First-principles data

[r2SCAN meta-GGA] monoclinic MoVNbO8 (Cm, No. 8), under uniaxial strain of -1% in the [001] direction: CBM effective mass = 1.15 m0
[DFT (PBEsol)] monoclinic Ni3PtGeSi3 (Pm, No. 6), under uniaxial strain of +1.2% in the [010] direction: distance from Pt to its farthest first-shell neighbor = 2.776 angstrom, average lateral strain = -0.456 %
[DFT (PBE)] Mo2SSe3, sheet, uniaxial strain ε_yy = -1%, y in-plane and ⊥ shortest lattice vector (remark: doubtful): E_vac − E_CBM = 3.83 eV
[MACE-MPA-0 (machine-learned potential)] tetragonal Al4PtCoRh2 (P4/mmm, No. 123): arithmetic mean of the Voigt and Reuss shear moduli = 73.17 GPa, E_Hill = 195.6 GPa, C11 = 297.0 GPa, C12 = 130.6 GPa, C13 = 177.3 GPa, C33 = 229.9 GPa
[SevenNet-0 (machine-learned potential)] orthorhombic Ag3PS4 (silver thiophosphate) (Pmn21, No. 31), biaxial ε_∥ = +2.4%, (001) plane: E(ε) − E(0) = 5.047 meV/atom, avg. in-plane stress (+ = tension) = 1.286 GPa
[DFT (PBEsol)] trigonal NaCs2F3 (P-3m1, No. 164): cell volume per atom = 21.3 Å³/atom
[DFT (PBEsol)] Au (Fm-3m): density of electronic states g(E) within roughly 0.2 eV on either side of the Fermi level = 0.293 states/eV per atom, mean Fermi velocity ⟨v_F⟩ = 13.16 10⁵ m/s
[WC] Pt2Al3 (P-3m1), at 5 GPa: cell volume per atom = 15.7 Å³/atom
[rev-vdW-DF2] tetragonal Sn2SrO3 (P4/nmm, No. 129): formation energy = -1.73 eV per atom
[r2SCAN+rVV10] 1T-titanium diselenide, under 2 GPa: density of electronic states g(E) within roughly 0.2 eV on either side of the Fermi level = 0.254 states/eV per atom, mean Fermi velocity ⟨v_F⟩ = 4.338 10⁵ m/s
[r2SCAN meta-GGA] TiNbGe2Si2 (F222): density of electronic states g(E) within roughly 0.2 eV on either side of the Fermi level = 0.262 states/eV per atom
[SevenNet-l3i5 (machine-learned potential)] trigonal ZnCdSSe (P3m1, No. 156): cell volume per atom = 24.8 Å³/atom
[AM05] monoclinic Ni2Pt2GeSi3 (Pm, No. 6): formation energy = -0.58 eV per atom
[DFT (PBE)] tetragonal NbTiSr2O6 (P4/mmm, No. 123): cell volume per atom = 12.9 Å³/atom
[r2SCAN meta-GGA] ZrNb3Al2C2 (P3m1), at 1.5 GPa: cell length a = 3.138 angstrom, cell parameter along the c axis = 14.08 angstrom, crystal density = 6.193 g/cc, mean distance to the closest neighbouring atom = 2.365 angstrom, shortest bond length from Al to its first coordination sphere = 2.857 angstrom, distance from Al to its farthest first-shell neighbor = 3.138 angstrom
[DFT (PBE)] hexagonal ReZrSi (P-62m, No. 189), under 3 GPa: density of electronic states g(E) within roughly 0.2 eV on either side of the Fermi level = 0.270 states/eV per atom